Computed values

Hf4Zr2CO2 in C2/m
functional: vdW-DF3-opt1
theoretical band gap: 0.0 eV

Pd6AlIn in Fm-3m
functional: r2SCAN+D3(BJ)
theoretical band gap: 0.0 eV

NiCoAl5 in P4/mmm
functional: DFT (PBEsol)
theoretical band gap: 0.0 eV

Ag2Ga2TeSe3 in Fmm2
functional: GW (G0W0@r2SCAN)
theoretical band gap: 0.6 eV

Ba2SiTe4 in Ama2
functional: hybrid DFT (HSE06)
theoretical band gap: 2.1 eV

CaO2 in Immm
functional: HISS
theoretical band gap: 5.4 eV

CrFe2Rh in I4/mmm
functional: r2SCAN-L
remark: doubtful
theoretical band gap: 0.0 eV

InBiTe2 in R-3m
functional: LAK
theoretical band gap: 0.0 eV

Cr3C2 in R-3c
functional: PBEsol+DMFT
theoretical band gap: 0.0 eV
observed: Cr3C2 (Pnma): band gap = 0 eV (metallic, no gap)

Ni8Al in I4/mmm, (001) surface, 5.2 Å film
functional: optPBE-vdW
theoretical band gap: 0.0 eV

Sr2Ag, (101) slab, about 10 Å thick, with barium in place of the outermost strontium
functional: hybrid DFT (HSE06)
theoretical band gap: 0.0 eV

NbV5W4 in P4/mmm, (110) slab, t_film = 6.5 Å
functional: hybrid DFT (HSE06)
theoretical band gap: 0.0 eV